BaNi4O8 (R-3m), species: CO2, start: crystal by r²SCAN+U (remark: the crystal is unstable) -> energy given off on taking up CO2 2.13 eV per molecule
Sr2MgWO6 (C2/m) by r2SCAN -> energy given off on taking up CO2 1.53 eV per molecule, mass that the first step takes up as CO2 9.2 %
double perovskite Ba2CaOsO6 by r2SCAN -> energy given off on taking up CO2 1.37 eV per molecule, mass that the first step takes up as CO2 17.1 %
double perovskite LiBa2OsO6 by r2SCAN -> energy given off on taking up CO2 1.20 eV per molecule, mass that the first step takes up as CO2 18.6 %
Ba3Tm4O9 (R3), species: CO2 H2O by r2SCAN -> energy given off on taking up CO2 2.72 eV per molecule, mass that the first step takes up as CO2 3.6 %, energy given off on taking up H2O 1.57 eV per molecule, mass that the first step takes up as H2O 1.5 %
NaMn2O3(OH) (P-1), species: CO2 by r²SCAN+U+rVV10 -> energy given off on taking up CO2 1.37 eV per molecule, mass that the first step takes up as CO2 11.1 %
double perovskite Ba2ScSbO6 by r2SCAN -> energy given off on taking up CO2 1.32 eV per molecule, mass that the first step takes up as CO2 12.3 %
Ba2CaPuO6 (P21/c) by r2SCAN -> energy given off on taking up CO2 1.90 eV per molecule, mass that the first step takes up as CO2 9.0 %
Sr2OsO5 (C2/m) by r2SCAN -> energy given off on taking up CO2 1.74 eV per molecule, mass that the first step takes up as CO2 4.0 %
2H-BaMnO3 (P63/mmc), species: CO2, start: crystal by PBE -> energy given off on taking up CO2 1.08 eV per molecule, mass that the first step takes up as CO2 11.0 %